According to DFT-r2SCAN, InGaP2 [P3m1] has a volume of 22.9 A^3/atom.

At the DFT-HSE06 level, Ba$_{2}$FeF$_{6}$ [I4/mmm] (AFM, alternating (101) planes) shows a net spin moment of 0.00 μ_B/atom.